Computed values

[r²SCAN] Na₂HPO₄·H₂O in P1̄: Froehlich coupling parameter of the electron polaron = 3.06, electron polaron binding energy = 190 meV, effective mass of the electron polaron = 0.96 m₀, Fröhlich coupling constant α for holes = 18.4, effective LO phonon energy ħω_LO = 60 meV
[r2SCAN+rVV10 and r2SCAN] Te₂SO₇ in Pmn2₁: Froehlich coupling parameter of the electron polaron = 3.02, electron polaron binding energy = 162 meV, effective mass of the electron polaron = 1.6 m₀, Fröhlich coupling constant α for holes = 4.86, hole-polaron binding energy E_b = 272 meV, h⁺ polaron eff. mass = 9.6 m₀
[r2SCAN+rVV10 and r2SCAN] ZnInAlTe4 in I-4: Froehlich coupling parameter of the electron polaron = 0.431, electron polaron binding energy = 10 meV, effective mass of the electron polaron = 0.33 m₀, Fröhlich coupling constant α for holes = 0.529, hole-polaron binding energy E_b = 13 meV, h⁺ polaron eff. mass = 0.51 m₀
[r²SCAN] BaSnO₂ in P2₁/c: Froehlich coupling parameter of the electron polaron = 2.29, electron polaron binding energy = 93 meV, effective mass of the electron polaron = 1.1 m₀, Fröhlich coupling constant α for holes = 2.71, hole-polaron binding energy E_b = 110 meV, h⁺ polaron eff. mass = 1.8 m₀
[r²SCAN] sodium indate in R3̄m: Froehlich coupling parameter of the electron polaron = 1.41, electron polaron binding energy = 94 meV, effective mass of the electron polaron = 0.39 m₀, Fröhlich coupling constant α for holes = 4.84, hole-polaron binding energy E_b = 338 meV, h⁺ polaron eff. mass = 16 m₀
[r2SCAN+rVV10 and r2SCAN] Zr2Se3S3 in Pm: Froehlich coupling parameter of the electron polaron = 0.573, electron polaron binding energy = 18 meV, effective mass of the electron polaron = 0.85 m₀, Fröhlich coupling constant α for holes = 0.499, hole-polaron binding energy E_b = 16 meV, h⁺ polaron eff. mass = 0.55 m₀
[r²SCAN] Ba₃Zn₆Si₄TeO₂₀ in C2/m: Froehlich coupling parameter of the electron polaron = 2.75, electron polaron binding energy = 134 meV, effective mass of the electron polaron = 0.78 m₀, Fröhlich coupling constant α for holes = 8.66, effective LO phonon energy ħω_LO = 47 meV
[r²SCAN] lanthanum copper oxyselenide in P4/nmm: Froehlich coupling parameter of the electron polaron = 1.49, electron polaron binding energy = 56 meV, effective mass of the electron polaron = 0.82 m₀, Fröhlich coupling constant α for holes = 1.76, hole-polaron binding energy E_b = 66 meV, h⁺ polaron eff. mass = 1.2 m₀
[r²SCAN] Rb₂PdH₄ in P4₂/mnm: Froehlich coupling parameter of the electron polaron = 5.05, electron polaron binding energy = 127 meV, effective LO phonon energy ħω_LO = 23 meV
[r²SCAN] mercury(II) tellurite in P1̄: Froehlich coupling parameter of the electron polaron = 2.90, electron polaron binding energy = 116 meV, effective mass of the electron polaron = 1.7 m₀, Fröhlich coupling constant α for holes = 4.29, hole-polaron binding energy E_b = 174 meV, effective LO phonon energy ħω_LO = 38 meV
[r2SCAN+rVV10 and r2SCAN] Ge₂TeS₂ in Cc: Froehlich coupling parameter of the electron polaron = 1.24, electron polaron binding energy = 35 meV, effective mass of the electron polaron = 1.3 m₀, Fröhlich coupling constant α for holes = 1.35, hole-polaron binding energy E_b = 38 meV, h⁺ polaron eff. mass = 1.6 m₀
[r²SCAN] TaMnCoAl in F-43m: Froehlich coupling parameter of the electron polaron = 0.278, electron polaron binding energy = 11 meV, effective mass of the electron polaron = 1.3 m₀, Fröhlich coupling constant α for holes = 0.219, hole-polaron binding energy E_b = 8.7 meV, h⁺ polaron eff. mass = 0.89 m₀
[r2SCAN+rVV10 and r2SCAN] PbSnTe₂ in R3m: Froehlich coupling parameter of the electron polaron = 0.367, electron polaron binding energy = 5.7 meV, effective mass of the electron polaron = 0.24 m₀, effective LO phonon energy ħω_LO = 15 meV
[r²SCAN] calcium pyrotantalate in Fd3̄m: Froehlich coupling parameter of the electron polaron = 2.50, electron polaron binding energy = 200 meV, effective mass of the electron polaron = 1.3 m₀, Fröhlich coupling constant α for holes = 4.24, hole-polaron binding energy E_b = 349 meV, h⁺ polaron eff. mass = 7.2 m₀
[r²SCAN] Cu₃MgScSe₄ in P4̄3m: Froehlich coupling parameter of the electron polaron = 0.499, electron polaron binding energy = 14 meV, effective mass of the electron polaron = 0.31 m₀, Fröhlich coupling constant α for holes = 0.971, hole-polaron binding energy E_b = 28 meV, h⁺ polaron eff. mass = 1.4 m₀
[r²SCAN] La₃(TeO₆)(BO₃) in P6₃: Froehlich coupling parameter of the electron polaron = 3.31, electron polaron binding energy = 207 meV, effective mass of the electron polaron = 2.6 m₀, effective LO phonon energy ħω_LO = 60 meV